Calculated properties

According to LDA, CdSnTe2 (R-3m) (in the unit cell of PbSnTe2) has a calculated band gap of 0.00 eV.
At the r2SCAN+SOC level, Mo3SSe3Te2 (Cm) shows a calculated band gap of 0.91 eV.